r2SCAN+rVV10 run on CuAuTe2 (I-42d) finished: volume = 26.7 Å³ per atom
r²SCAN run on InTiNi2 (P4/mmm, tetragonal) finished: volume = 14.3 Å³ per atom
r²SCAN run on ThFe5P3 (Pnma) finished: volume = 13.8 Å³ per atom
r²SCAN run on MgCaBa4 (P4/mmm, tetragonal) finished: volume = 54.7 Å³ per atom